Simulation summary

Crystal	Symmetry	Functional	Result
lithium promethium thulium telluride Li4PmTm3Te8	R-3m	r²SCAN+rVV10	basal-plane hole effective mass 0.83 mₑ; m*_h,∥c 0.36 mₑ
LiPd2In intermetallic	I4/mmm	r²SCAN	N(E_F) 0.23 per eV per atom